| Compound | Space group | Case | Theory | Remark | Result |
|---|---|---|---|---|---|
| Cd4TeSe2S | I-42m | - | r2SCAN+rVV10 and r2SCAN | - | largest shear thickness coupling k2 2.3 %; largest clamped film e31f 0.23 C/m²; largest harvesting figure 0.6 GPa |
| Ca2V(PO4)(P2O7) | P21/c | - | r2SCAN+U and HSE06 | - | static permittivity 11 |
| Nb5Cu4Si4 | I4/m | - | r2SCAN | - | phonon energy below which half of the resistivity at 77 K lies 20 meV |
| Ba7Sc6Al2O19 | P63/mmc | - | r2SCAN | has imaginary modes; without LO-TO splitting | top optical phonon 1012 cm-1 |
| Sr2In2O5 | C2/m | - | r2SCAN | - | rms displacement along one axis at 298 K (Sr) 0.079 Å; rms displacement along one axis at 298 K (In) 0.069 Å; rms displacement along one axis at 298 K (O) 0.086 Å |
| Ta2C | Pbcn | - | r2SCAN | without LO-TO splitting | top optical phonon 720 cm-1 |
| Sc2Se3 | C2/m | - | HSE06+SOC | - | undoped conductivity over relaxation time (600 K) 3.3e-05 ×10¹⁸ per Ω m s; undoped conductivity over relaxation time (900 K) 0.0036 ×10¹⁸ per Ω m s |
| Bi2(SeO3)2(SeO4) | C2/c | p-type transport | r2SCAN+SOC | The holes are so heavy that they may hop rather than move in bands, which the calculation assumes | Seebeck coefficient at 300 K (doping 1e+18 per cm³) 715 μV/K; Seebeck coefficient at 300 K (doping 1e+19 per cm³) 517 μV/K; Seebeck coefficient at 300 K (doping 1e+20 per cm³) 321 μV/K; Seebeck coefficient at 300 K (doping 1e+21 per cm³) 135 μV/K |
| Bi3ScS6 | R-3 | temperature: 300 K | r2SCAN+rVV10 | - | lattice thermal conductivity (a) 1.4 W/(m K); lattice thermal conductivity (b) 1.4 W/(m K); lattice thermal conductivity (c) 1.2 W/(m K) |
| O3-NaScO2 | - | p-type transport | HSE06+SOC | - | Seebeck coefficient at 300 K (doping 1e+18 per cm³) 689 μV/K; Seebeck coefficient at 300 K (doping 1e+19 per cm³) 492 μV/K; Seebeck coefficient at 300 K (doping 1e+20 per cm³) 305 μV/K; Seebeck coefficient at 300 K (doping 1e+21 per cm³) 148 μV/K |
| La2ZnMnO6 | C2/m | - | r2SCAN+U and HSE06 | - | highest polar longitudinal frequency 698 cm-1 |
| Ge2SbO6 | C2/c | - | r2SCAN | has imaginary modes; without LO-TO splitting | top optical phonon 935 cm-1 |